gaseous Te(NH2)(OtBu), name: amido(tert-butoxo)tellurium by binary-encounter-Bethe (BEB) theory on G0W0 levels//ωB97X-D3(BJ) (remark: not checked against measurements) -> electron energy at the peak of the ionization cross section 70 eV
gaseous SeCl(SMe), name: chloro(methanethiolato)selenium by binary-encounter-Bethe (BEB) theory on G0W0 levels//ωB97X-D3(BJ) (remark: not checked against measurements) -> electron energy at the peak of the ionization cross section 64 eV
gaseous TeEtCl, name: chloro(ethyl)tellurium by binary-encounter-Bethe (BEB) theory on G0W0 levels//ωB97X-D3(BJ) (remark: not checked against measurements) -> electron energy at the peak of the ionization cross section 62 eV
gaseous SiO(OH), name: hydroxooxosilicon by binary-encounter-Bethe (BEB) theory on G0W0 levels//ωB97X-D3(BJ) (remark: not checked against measurements) -> electron energy at the peak of the ionization cross section 83 eV
gaseous AlMe2(OH2), name: aquadimethylaluminium by binary-encounter-Bethe (BEB) theory on G0W0 levels//ωB97X-D3(BJ) (remark: not checked against measurements) -> electron energy at the peak of the ionization cross section 64 eV
gaseous InMe(AsH3), name: (arsine)(methyl)indium by binary-encounter-Bethe (BEB) theory on G0W0 levels//ωB97X-D3(BJ) (remark: not checked against measurements) -> electron energy at the peak of the ionization cross section 62 eV
gaseous Ga(SiH3), name: (silyl)gallium by binary-encounter-Bethe (BEB) theory on G0W0 levels//ωB97X-D3(BJ) (remark: not checked against measurements) -> electron energy at the peak of the ionization cross section 55 eV
gaseous PH2Br, name: bromophosphine by binary-encounter-Bethe (BEB) theory on G0W0 levels//ωB97X-D3(BJ) (remark: not checked against measurements) -> electron energy at the peak of the ionization cross section 60 eV
gaseous TeCl(NHtBu), name: (tert-butylamido)chlorotellurium by binary-encounter-Bethe (BEB) theory on G0W0 levels//ωB97X-D3(BJ) (remark: not checked against measurements) -> electron energy at the peak of the ionization cross section 67 eV
gaseous TeOF2, name: difluorooxotellurium by binary-encounter-Bethe (BEB) theory on G0W0 levels//ωB97X-D3(BJ) (remark: not checked against measurements) -> electron energy at the peak of the ionization cross section 96 eV
gaseous BMe, name: methylboron by binary-encounter-Bethe (BEB) theory on G0W0 levels//ωB97X-D3(BJ) (remark: not checked against measurements) -> electron energy at the peak of the ionization cross section 66 eV
gaseous (SiMe2OMe)2O, name: 1,3-dimethoxytetramethyldisiloxane by binary-encounter-Bethe (BEB) theory on G0W0 levels//ωB97X-D3(BJ) (remark: not checked against measurements) -> electron energy at the peak of the ionization cross section 76 eV
gaseous BeMe, name: methylberyllium by binary-encounter-Bethe (BEB) theory on G0W0 levels//ωB97X-D3(BJ) (remark: not checked against measurements) -> electron energy at the peak of the ionization cross section 60 eV
gaseous Ga(vinyl), name: vinylgallium by binary-encounter-Bethe (BEB) theory on G0W0 levels//ωB97X-D3(BJ) (remark: not checked against measurements) -> electron energy at the peak of the ionization cross section 68 eV
gaseous Mg(OH)(dmap), name: (1-dimethylamino-2-propoxo)(hydroxo)magnesium by binary-encounter-Bethe (BEB) theory on Hartree-Fock orbitals with an ωB97M-V threshold (remark: not checked against measurements) -> electron energy at the peak of the ionization cross section 80 eV
gaseous NHMe, name: methylaminyl radical by binary-encounter-Bethe (BEB) theory on G0W0 levels//ωB97X-D3(BJ) (remark: not checked against measurements) -> electron energy at the peak of the ionization cross section 78 eV
gaseous SePh2, name: diphenylselenium by binary-encounter-Bethe (BEB) theory on G0W0 levels//ωB97X-D3(BJ) (remark: not checked against measurements) -> electron energy at the peak of the ionization cross section 68 eV
gaseous GeF2I2, name: difluorodiiodogermane by binary-encounter-Bethe (BEB) theory on G0W0 levels//ωB97X-D3(BJ) (remark: not checked against measurements) -> electron energy at the peak of the ionization cross section 68 eV
gaseous MgEt(OH), name: ethyl(hydroxo)magnesium by binary-encounter-Bethe (BEB) theory on G0W0 levels//ωB97X-D3(BJ) (remark: not checked against measurements) -> electron energy at the peak of the ionization cross section 70 eV
gaseous GaBr3(NHMe2), name: tribromo(dimethylamine)gallium by binary-encounter-Bethe (BEB) theory on G0W0 levels//ωB97X-D3(BJ) (remark: not checked against measurements) -> electron energy at the peak of the ionization cross section 67 eV
gaseous SiH(NEt2)2, name: bis(diethylamido)hydridosilicon by binary-encounter-Bethe (BEB) theory on G0W0 levels//ωB97X-D3(BJ) (remark: not checked against measurements) -> electron energy at the peak of the ionization cross section 71 eV
gaseous SiH(NEt2), name: (diethylamido)hydridosilicon by binary-encounter-Bethe (BEB) theory on G0W0 levels//ωB97X-D3(BJ) (remark: not checked against measurements) -> electron energy at the peak of the ionization cross section 68 eV
gaseous SnMe2(OMe), name: methoxodimethyltin by binary-encounter-Bethe (BEB) theory on G0W0 levels//ωB97X-D3(BJ) (remark: not checked against measurements) -> electron energy at the peak of the ionization cross section 70 eV
gaseous SiMeBr2, name: dibromo(methyl)silicon by binary-encounter-Bethe (BEB) theory on G0W0 levels//ωB97X-D3(BJ) (remark: not checked against measurements) -> electron energy at the peak of the ionization cross section 61 eV